Calculated properties

HSE06 predicts that the (100) surface of Ta6WMo [I4/mmm] (11.4 Å film) (remark: doubtful: it includes the strain energy of another functional's geometry) has an E_surf of 2.77 J m⁻².

r2SCAN gives a (0 1 0)-oriented surface of Sc3NO3 [P2_1/m, monoclinic] (4.7 Å slab) a conduction band minimum below the vacuum level of 2.68 eV.

HISS gives Mg6TiO8 [Fm-3m] a computed width of the largest electronic gap close to EF of 6.489 eV and a computed highest occupied to lowest unoccupied eigenvalue gap of 6.489 eV.

PBEsol predicts that Ru substituting for Fe in Fe4Co5 [I4/mmm] (1 in 12) has a density of electronic states g(E) within roughly 0.4 eV on either side of the Fermi level of 0.992 states/eV per atom, a spin polarization ratio near the Fermi energy of -56.37 %, a net spin magnetisation per cell of 56.26 μB and a maximum local spin moment of 2.677 μB.

r2SCAN gives the neutral point defect V_Ba in Ba2AuInO4 [P4/mmm, tetragonal] (simulation box of 32 atoms) (remark: doubtful: the moment doesn't fit the electron count, so bands are partly filled on this k-mesh) a net spin magnetisation per cell of 1.779 μB and a maximum local spin moment of 0.161 μB.

PBEsol predicts that the point defect Fe_Rh (next to 5 Pt and 7 Rh) in Rh7Pt5 [C2/m, monoclinic] (1-in-21 replacement) has a unit-cell edge length a of 11.51 Å, a cell length b of 3.824 Å, a c-axis length of 8.591 Å, a mean distance between the dopant and its 12 nearest neighbours of 2.676 Å and a per-atom volume change ΔV/V0 of -0.270 %.

PBEsol predicts that the neutral point defect Pt_i in Pt2PdF9 [P321, trigonal] (36-atom simulation cell, with respect to the elemental phases) (remark: doubtful: a missing or small moment may come from starting with too little spin, or none) has a formation energy E_f of 1.96 eV.

r2SCAN predicts that a (0001) film of nickel(II) selenide (around 8 Å in thickness) has a work function φ of 4.81 eV.

r2SCAN gives a vanadium atom occupying a tungsten lattice site (6-fold site) in W2Mo4C5Si [P3m1, trigonal] (with 16.7% vanadium) a unit-cell edge length a of 2.921 Å, a c-axis length of 17.86 Å, a mean distance between the dopant and its 6 nearest neighbours of 2.186 Å and a per-atom volume change ΔV/V0 of -0.628 %.

LDA gives the point defect Pb_Ga (next to 1 As and 3 Sb) in In5Ga2AsSb6 [Cm, monoclinic] (1-in-6 replacement) (remark: doubtful: it includes the strain energy of another functional's geometry) a substitution energy E_sub of 0.70 eV.

PBEsol gives MgAgBi [F-43m, cubic] (remark: without LO-TO splitting) a highest-frequency Γ mode without LO–TO splitting of 163 cm^-1.

PBEsol predicts that Sc10BC [C2/m] (remark: doubtful: the cell and its end members may not have kept one structure) has a ΔH_mix relative to Sc5C (R-3m) and Sc5B (R-3m) of 11.80 meV per atom.

PBEsol gives the (100) surface of MgCd4Se5 [I-4] (4.8 Å film) a conduction band minimum below the vacuum level of 4.37 eV.

HSE06 predicts that Cu8P [I4/mmm, tetragonal] has a computed band gap of 0.00 eV.

SOGGA predicts that Rb2LiTiCl6 [P-3m1, trigonal] has a magnetization M of 0.10 Bohr magnetons per atom.

LAK gives the point defect Ge_Al (9-fold site) in Ti6Rh7Al16 [Fm-3m, cubic] (1-in-16 replacement) (remark: doubtful: it includes the strain energy of another functional's geometry) a substitution energy E_sub of 0.21 eV.